Formula, Space group, Case, Theory, Result
S2Te2WZr, #156, at the lattice parameters of TiWS2Te2, r²SCAN+rVV10, avg. NN distance r_NN 2.584 Å; Zr-site bond length averaged over the 3 nearest neighbours 2.491 Å
CsCl-type BaTe, -, "-1.5% equibiaxial strain in (001), other strain components zero", r2SCAN, avg. NN distance r_NN 3.637 Å; shortest Te–neighbor distance in the first coordination shell 3.637 Å; longest Te–neighbour distance in the first coordination sphere 3.637 Å